At the r²SCAN level, tetragonal GeO<sub>2</sub> [#122] shows a highest phonon frequency of 956 cm-1, a highest longitudinal phonon frequency at gamma of 956 cm-1, a mean phonon frequency of 429 cm-1, a Debye temperature of the mean phonon frequency of 823 K, a widest phonon gap of 235 cm-1 and a zero point energy of 79.8 meV/atom. Experimentally, GeO2 (amorphous) has a Debye temperature of 307 K (from elastic constants, sound velocities).
According to r²SCAN, tetragonal CaMoO<sub>4</sub> [#141] has a highest phonon frequency of 955 cm-1, a highest longitudinal phonon frequency at gamma of 949 cm-1, a mean phonon frequency of 366 cm-1, a Debye temperature of the mean phonon frequency of 702 K, a widest phonon gap of 406 cm-1 and a zero point energy of 68.0 meV/atom. Experimentally, CaMoO4 (I41/a) has a Debye temperature of 432.8 K (298 K, from elastic constants, Hill average from single-crystal elastic constants, ultrasonic pulse).
At the r²SCAN+rVV10 level, wurtzite CdTe shows a highest phonon frequency of 167 cm-1, a highest longitudinal phonon frequency at gamma of 167 cm-1, a mean phonon frequency of 101 cm-1, a Debye temperature of the mean phonon frequency of 193 K, a widest phonon gap of 0 cm-1 and a zero point energy of 18.7 meV/atom. In experiments on CdTe (F-43m), the Debye temperature is 158 K. In experiments on CdTe (zincblende, F-43m), the zone-centre LO phonon is 169 cm⁻¹.
According to r²SCAN+rVV10, monoclinic C<sub>10</sub>H<sub>16</sub>CdN<sub>6</sub>NiO<sub>2</sub> [#15] has a highest phonon frequency of 3534 cm-1, a mean phonon frequency of 1111 cm-1, a Debye temperature of the mean phonon frequency of 2132 K, a widest phonon gap of 670 cm-1, a zero point energy of 206.7 meV/atom and an isochoric specific heat at 298 K of 0.898 J/(g K).
At the r²SCAN level, Ag2Cr3TaS8 [R-3m] (remark: has imaginary modes; may be too low, without LO-TO splitting) shows a highest phonon frequency of 401 cm-1.
At the r²SCAN+U level, rhombohedral ScCr<sub>2</sub>VO<sub>6</sub> [#146] shows a highest phonon frequency of 705 cm-1, a highest longitudinal phonon frequency at gamma of 690 cm-1, a mean phonon frequency of 396 cm-1, a Debye temperature of the mean phonon frequency of 761 K, a widest phonon gap of 11 cm-1 and a zero point energy of 73.7 meV/atom.
According to r²SCAN+rVV10, monoclinic AgHgCl<sub>4</sub> [#14] (remark: may be too low, without LO-TO splitting) has a highest phonon frequency of 339 cm-1.
According to r²SCAN+rVV10, tetragonal Eu<sub>4</sub>As<sub>2</sub>O [#139] (remark: may be too low, without LO-TO splitting) has a highest phonon frequency of 448 cm-1.
According to r²SCAN+rVV10, rhombohedral HgIn<sub>4</sub>As<sub>4</sub>Se [#160] (remark: may be too low, without LO-TO splitting) has a highest phonon frequency of 232 cm-1.
According to r²SCAN, Cu3SbSe4 [I-42m] (remark: may be too low, without LO-TO splitting) has a highest phonon frequency of 213 cm-1.
According to r²SCAN, Hf3O3N2 [Cm] has a highest phonon frequency of 818 cm-1, a highest longitudinal phonon frequency at gamma of 800 cm-1, a mean phonon frequency of 367 cm-1, a Debye temperature of the mean phonon frequency of 704 K, a widest phonon gap of 16 cm-1 and a zero point energy of 68.2 meV/atom.
According to r²SCAN, monoclinic Na<sub>2</sub>RuO<sub>3</sub> [#15] has a highest phonon frequency of 629 cm-1, a highest longitudinal phonon frequency at gamma of 629 cm-1, a mean phonon frequency of 334 cm-1, a Debye temperature of the mean phonon frequency of 640 K, a widest phonon gap of 26 cm-1 and a zero point energy of 62.0 meV/atom.